binary-encounter-Bethe (BEB) theory on G0W0 levels//ωB97X-D3(BJ) run on gaseous n-C4F9, name: nonafluorobutyl radical (remark: not checked against measurements) finished: total cross section for ionization by electron impact at 12 eV = 0.0543 Å², total cross section for ionization by electron impact at 15 eV = 0.208 Å², total cross section for ionization by electron impact at 20 eV = 1.59 Å², total cross section for ionization by electron impact at 30 eV = 6.22 Å², total cross section for ionization by electron impact at 50 eV = 11.9 Å², total cross section for ionization by electron impact at 70 eV = 14.5 Å²
hybrid DFT (HSE06) run on N-vacancy defect near the interface between HfO2 and GaN(0001), 6.2 Å into the GaN from interface 2, the N face, (000-1), of GaN against HfO2, at a site bonded to 4 Ga, Fermi level at the VBM of GaN, against N2 molecules (remark: one site in one model; not checked against measurements) finished: formation energy of the +3 charge state = -0.11 eV, formation energy of the +2 charge state = 0.55 eV, formation energy of the +1 charge state = 1.05 eV, formation energy of the 0 charge state = 4.14 eV, formation energy of the -1 charge state = 7.23 eV
transition-state theory with Eckart tunneling on ωB97M-V//ωB97X-D3(BJ) run on oxidative addition RhH(CO)3(g) + CH3OH(g) → RhH2(CH3O)(CO)3(g) (remark: this method missed its lab check on rates; may be far slower at low pressure) finished: log10 of the fraction of collisions leading to reaction at 100 °C (high-pressure limit) = -26.1, log10 of the fraction of collisions leading to reaction at 200 °C (high-pressure limit) = -21.8, log10 of the fraction of collisions leading to reaction at 300 °C (high-pressure limit) = -18.9, log10 of the fraction of collisions leading to reaction at 400 °C (high-pressure limit) = -16.8
PBE0-D3(BJ) on r2SCAN+rVV10 geometries run on vitreous GeS2, one Kr atom, energetically preferred site in one glass model, centered 3.19 Å from the nearest atom of the unperturbed network, closest approach Kr–Ge at 3.41 Å (remark: not checked against measurements; a learned potential made the glass) finished: dissolution energy (referenced to the free gas, negative if favorable) = -0.16 eV
HSE06 on r2SCAN geometries run on Ge (germanium) in Fd-3m, interstitial Na at the perfect screw dislocation, Burgers vector 1/2⟨110⟩, line along ⟨110⟩, core structure: glide set, reconstructed with a double period, one defect per 16.1 Å of line (remark: not checked against measurements; an electronic state is unsure) finished: most stable charge state at the dislocation core with the Fermi level 48% of the way up the gap = 1 e, most stable charge state in the bulk with the Fermi level 48% of the way up the gap = 1 e
DFT-PBEsol run on Ir in Fm-3m, step along [1-10] on the (110) surface, unreconstructed, one layer high (remark: not checked against measurements; not converged with the slab's thickness or the k-mesh; the unreconstructed terrace may be unstable against steps; not resolved from the numerical error) finished: step-step interaction coefficient A (energy per unit length A/w², terrace width w) = 348 meV Å
DFT (r2SCAN) run on orthorhombic YF3 in Pnma, C on Y's site finished: distance between C and its nearest neighbor F in the +1 charge state = 1.29 Å, magnitude of the C displacement from its lattice site for defect charge +1 = 1.03 Å, distance between C and its nearest neighbor F in the -1 charge state = 1.26 Å, magnitude of the C displacement from its lattice site for defect charge -1 = 1.36 Å, distance between C and its nearest neighbor F in the -2 charge state = 1.31 Å, magnitude of the C displacement from its lattice site for defect charge -2 = 1.82 Å
DFT (r2SCAN) run on a-In–Ga–Zn–O with cation ratio In:Ga:Zn = 3:2:1, O atom (bonded to 1 In and 2 Ga; to 2 In and 2 Ga without the defect; 2.53 Å from the defect) at interstitial H (charge -1; as H on metal; nearest metals In at 1.8 Å, In at 1.9 Å, Ga at 2.9 Å, Ga at 3.0 Å and Ga at 3.1 Å) (remark: not checked against measurements; a learned potential made the glass; usually not the lowest form at this charge; includes a lasting rearrangement of the glass; without the cell's charged background, about 0.2 eV higher per unit of positive charge; with the core hole its sign may differ) finished: initial-state ΔBE(O 1s) vs. the O mean in the defect-free film = -0.12 eV, initial-state contribution to the O 1s binding energy shift, referenced to the same atom with no defect present = -0.37 eV
PW6B95-D3(BJ)//ωB97X-D3(BJ) run on the gas-phase ligand exchange RuOF4 + SiH2Cl2 → RuOClF3 + SiH2ClF (remark: not checked against measurements; DFT didn't confirm the whole path; a lower saddle may exist) finished: singlet TS enthalpy at 298 K with respect to the isolated reactants (step 2 of 2) = 19.8 kJ/mol
PBEsol on HSE06 geometries run on wurtzite aluminum nitride in P63mc, B–Ga defect pair (B(Al)–Ga(Al)), charge +1, spin 1/2, about C1 symmetry, nucleus: Al with 4 N at 1.86 to 1.88 Å, 1.88 Å from the atom with the most spin, the higher in isotropic coupling's size of 2 such (remark: the sign means little, as η is near 1) finished: quadrupole coupling constant CQ(²⁷Al) = -3.30 MHz
HISS run on interstitial O defect in the near-interface region of a HfO2/SiO2/Si0.75Ge0.25(001) stack with the Si0.75Ge0.25 strained to match Si, 0.0 Å into the Si0.75Ge0.25 from interface 1, the upper (001) face of Si0.75Ge0.25 against SiO2, bonded to 2 Si at charge 0, bonded to 2 Si at charge -2 (remark: one site in one model; shallow levels aren't counted; the defect moves or rebonds away from this site) finished: stable charge state for EF from EV to EC in Si0.75Ge0.25 = 0.00 e
RPBE on r2SCAN geometries run on CoSi2 in Fm-3m, Y on Co's site, rich limits set by the pure elements or spontaneous vacancies, ignoring other compounds (remark: not checked against measurements) finished: dissolution energy of Y from bulk Y (Co-rich) = 3.73 eV, dissolution energy of Y from bulk Y (Si-rich) = 2.49 eV
HSE06 ΔSCF on r2SCAN geometries run on Ga-Zn-O in the amorphous phase (Ga:Zn at. ratio 1:2), Ga atom (neighbours O at 1.82, 1.82 and 1.91 Å; H at 1.58 Å; nearest metal Zn at 2.59 Å; 1.58 Å from the defect) at an O vacancy holding one H (charge -1; as H on metal; the missing O was bonded to 1 Ga and 3 Zn; nearest metals Zn at 1.7 Å, Ga at 1.9 Å, Zn at 1.9 Å, Zn at 2.0 Å and Zn at 3.5 Å) (remark: not checked against measurements; a learned potential made the glass; it may ionize in a larger cell; metals trap two of the electrons, and in HSE06 such forms are almost never as stable as charge +1; without the cell's charged background, about 0.2 eV higher per unit of positive charge) finished: Ga 2p core-level binding energy shift relative to the Ga average in the defect-free film = -0.67 eV
LAK on r2SCAN geometries run on amorphous-phase In2O3, In atom (bonded to 5 O; to 6 O without the defect; 3.66 Å from the defect) at interstitial H (charge -1; as a hydroxyl; nearest metals In at 2.5 Å, In at 2.6 Å, In at 2.8 Å, In at 2.9 Å and In at 3.3 Å) (remark: such values missed their lab check, which had only other elements; a learned potential made the glass; it may ionize in a larger cell; metals trap two of the electrons, and in HSE06 such forms are almost never as stable as charge +1; the sign means little, as η is near 1) finished: indium-115 quadrupolar coupling C_Q = 199 MHz
DFT-PBEsol run on a single W adatom on one layer of pseudomorphic Ru on W(110) (remark: the adatom is metastable, as it's lower once it enters or rearranges the surface; the clean slab's structure differs between functionals; the added element's arrangement is assumed) finished: adatom–Ru bond length (shortest) at the most stable site = 2.38 Å, vertical distance above the outermost atom of the clean surface, at the minimum-energy site = 1.36 Å, q_Bader at the most stable adsorption site = 0.41 e, absolute Hirshfeld spin moment of the adatom at its most stable site = 0.00 μB
DFT (r2SCAN) run on nitrogen-vacancy–hydrogen complex near the interface of SiO2-capped GaN(1-100), GaN side of interface 1, d = 0.5 Å (remark: one site in one model; includes a wider rearrangement of the stack; not checked against measurements) finished: energy gain on capture of a free H atom (positive if bound) without change of the charge state -2 = 2.72 eV